{"formula": "monoclinic AgAuS₂", "sg": "C2/m, #12", "xc": "r²SCAN-L", "density of states within about 0.2 eV of the Fermi energy [states/eV per atom]": 0.104}
{"formula": "monoclinic As₂Br₂SeTe", "sg": "Pm, #6", "xc": "DD-r²SCANH", "computed minimum vertical band gap [eV]": 1.456}
{"formula": "monoclinic carbon dioxide", "sg": "C2/c, #15", "case": "at p = 3 GPa", "xc": "DFT-LDA", "electron band mass [m_e]": 0.72}
{"formula": "tetragonal Ba₂CuFeO₃S", "sg": "P4/nmm, #129", "case": "(100) plane strained biaxially by -2.4%", "xc": "DFT (PBEsol)", "density of states within about 0.4 eV of the Fermi energy [states/eV per atom]": 0.357, "spin polarization around the Fermi energy [%]": -64.27, "maximum site-projected spin moment [μ_B]": 3.531, "ΔE vs. the undeformed cell [meV/atom]": 9.065, "mean in-plane normal stress in the tension-positive convention [GPa]": -3.858}
{"formula": "Zr2Ag2ZnF14", "sg": "C2/m", "xc": "SevenNet-l3i5 (machine-learned potential)", "mean atomic volume [Å³/atom]": 15.3}
{"formula": "orthorhombic Al₂Cu₂IrPt", "sg": "Fmm2, #42", "xc": "r²SCAN-L", "density of states within about 0.2 eV of the Fermi energy [states/eV per atom]": 0.494}
{"formula": "tetragonal AgAuBi₂Sr₂", "sg": "P4̄m2, #115", "case": "ε_[100] = -1%, uniaxial", "xc": "DFT (PBEsol)", "mean atomic volume [Å³/atom]": 29.3}
{"formula": "CsCuBr3", "sg": "I4/mmm", "case": "+1.6% uniaxial strain along [001]", "xc": "vdW-DF-C09", "computed minimum vertical band gap [eV]": 0.468}